Simulation summary

## MgCd2SeTe2 (space group Imm2, orthorhombic), In at the Cd position (In_Cd) (next to 2 Se and 2 Te), on 1 of 10 sublattice sites
DFT-r2SCAN results
substitution energy: 1.0 eV

## HfZrAsP (space group P-6m2), S substituting for P, 1 in 8
SG4 results
remark: doubtful: it includes the strain energy of another functional's geometry
substitution energy: -0.1 eV

## Mg2AgInSe4 (space group I-42m, tetragonal), Ga at the In position (Ga_In), on 1 of 5 sublattice sites
r2SCAN+D3(BJ) results
remark: doubtful: it includes the strain energy of another functional's geometry
substitution energy: 0.0 eV

## MgCN2 (space group Pnma), O substituting for N (site 2 of 2), 1 in 16
r2SCAN+rVV10 results
substitution energy: -0.3 eV

## niobium monoxide (space group Pm-3m, cubic), C at the O position (C_O), on 1 of 12 sublattice sites
DFT-r2SCAN results
substitution energy: 4.2 eV

## Mg5PdAl (space group P4/mmm, tetragonal), Sn at the Mg position (Sn_Mg) (14-fold site), on 1 of 20 sublattice sites
BEEF-vdW results
remark: doubtful: it includes the strain energy of another functional's geometry
substitution energy: 0.2 eV

## Si2GeSn (space group Pmm2), As substituting for Sn (next to 2 Ge and 2 Sn), 1 in 8
optPBE-vdW results
remark: doubtful: it includes the strain energy of another functional's geometry
substitution energy: 0.0 eV

## LaCoGa6 (space group P4/mmm, tetragonal), In at the Ga position (In_Ga) (next to 2 Co and 3 Ga), on 1 of 24 sublattice sites
DFT (LDA) results
remark: doubtful: it includes the strain energy of another functional's geometry
substitution energy: 0.5 eV

## CaCd2 (space group P6_3/mmc, hexagonal), Na at the Ca position (Na_Ca), on 1 of 12 sublattice sites
vdW-DF3-opt2 results
remark: doubtful: it includes the strain energy of another functional's geometry
substitution energy: 0.7 eV

## cubic CuRh2O4, Se at the O position (Se_O), on 1 of 16 sublattice sites
DFT-r2SCAN results
substitution energy: 2.0 eV

## Hf2ZrTi3N6 (space group P3m1, trigonal), Ta at the Hf position (Ta_Hf) (site 2 of 2), on 1 of 8 sublattice sites
optB88-vdW results
remark: doubtful: it includes the strain energy of another functional's geometry
substitution energy: 1.1 eV

## Sc5Ni2Sn (space group Fmmm, orthorhombic), Co at the Ni position (Co_Ni), on 1 of 8 sublattice sites
DFT-PBEsol results
substitution energy: 0.3 eV